Simulation summary

## Al2Co4NbTa [P4/mmm, no. 123]
TPSS results
DOS within ~0.2 eV of EF: 0.246 states/eV per atom
spin polarization ratio near the Fermi energy: 99.30 %
maximum site-projected spin moment: 1.032 μ_B

## Hf4N2AsS [P-6m2]
MS-PBEl results
DOS within ~0.2 eV of EF: 0.354 states/eV per atom

## MnPtZn2 [P4/mmm], at 2.5 GPa
DFT (r2SCAN) results
DOS within ~0.2 eV of EF: 0.423 states/eV per atom
average Fermi velocity: 6.358 10⁵ m/s
spin polarization ratio near the Fermi energy: -44.41 %
maximum site-projected spin moment: 3.937 μ_B

## MoP (molybdenum monophosphide) [I41md, no. 109]
revTPSS results
DOS within ~0.2 eV of EF: 0.600 states/eV per atom
average Fermi velocity: 4.018 10⁵ m/s

## BrNiO [Pmmn, no. 59], in the TiOBr lattice
rVV10 results
DOS within ~0.2 eV of EF: 0.615 states/eV per atom
spin polarization ratio near the Fermi energy: 46.66 %
VRH shear modulus G: 15.85 GPa
VRH-averaged elastic modulus E: 38.53 GPa
maximum site-projected spin moment: 0.740 μ_B
Poisson's ratio (Hill): 0.215

## CaTlO3 [Pm-3m]
optB88-vdW results
DOS within ~0.2 eV of EF: 0.483 states/eV per atom
VRH shear modulus G: 34.46 GPa
VRH-averaged elastic modulus E: 92.06 GPa
elastic stiffness constant C11: 199.5 GPa
elastic stiffness constant C12: 40.23 GPa
elastic stiffness constant C44: 18.11 GPa

## A15 AuV3 [Pm-3n, no. 223]
AM05 results
DOS within ~0.2 eV of EF: 1.802 states/eV per atom

## Nb2PtSe6 [C2/m, no. 12], biaxial ε∥ = -0.8%, (010) plane
rev-vdW-DF2 results
DOS within ~0.2 eV of EF: 0.212 states/eV per atom
E_strain: 1.081 meV/atom
average of the two in-plane principal stresses (tension taken as positive): -0.875 GPa

## CoGe3Pd2Ti3 [Amm2, no. 38]
WC results
DOS within ~0.2 eV of EF: 0.824 states/eV per atom

## η-Cu2In
MS-PBEl results
DOS within ~0.2 eV of EF: 0.168 states/eV per atom

## MnPd4Ti3 [P4/mmm, no. 123], biaxial ε∥ = -0.8%, (001) plane
DFT (r2SCAN) results
DOS within ~0.2 eV of EF: 0.541 states/eV per atom
E_strain: 1.040 meV/atom
average of the two in-plane principal stresses (tension taken as positive): -1.431 GPa

## BiSe2Sn [P21/m, no. 11]
OFR2 results
DOS within ~0.2 eV of EF: 0.294 states/eV per atom

## Br6CsKMo [F-43m, no. 216]
DFT (r2SCAN) results
DOS within ~0.2 eV of EF: 0.653 states/eV per atom
spin polarization ratio near the Fermi energy: 100 %
maximum site-projected spin moment: 1.812 μ_B

## AgMg4NiPd2 [R-3m, no. 166]
DFT (PBEsol) results
DOS within ~0.2 eV of EF: 0.425 states/eV per atom

## CuOSc3 [P4/mbm, no. 127]
hybrid DFT (HSE06) results
DOS within ~0.2 eV of EF: 0.461 states/eV per atom

## Fe4Ge4SrZr [C2/m, no. 12]
DFT (LDA) results
DOS within ~0.2 eV of EF: 0.684 states/eV per atom
spin polarization ratio near the Fermi energy: -1.94 %
maximum site-projected spin moment: 1.749 μ_B